Calculated properties

We ran HISS on an As vacancy with added F near the interface of Al2O3 on As-terminated In0.5Ga0.5As(001) (1.1 Å into the In0.5Ga0.5As from interface 1, the upper As-terminated (001) face of In0.5Ga0.5As against Al2O3) (remark: one site in one model; the same calculation in HSE06 missed its lab check) and found that its +2/0 CTL relative to the In0.5Ga0.5As VBM is 0.71 eV.
When a P vacancy with added H near the interface of pseudomorphic In0.5Ga0.5As on InP(001) (2.3 Å into the InP from interface 1) is calculated with HSE06 (remark: one site in one model; one charge is only metastable; this method missed its lab check), the +2/+1 CTL relative to the In0.5Ga0.5As VBM is 0.52 eV, the 0/-1 CTL relative to the In0.5Ga0.5As VBM is 1.00 eV, the 0/-2 CTL relative to the In0.5Ga0.5As VBM is 0.97 eV and the -1/-2 CTL relative to the In0.5Ga0.5As VBM is 0.94 eV.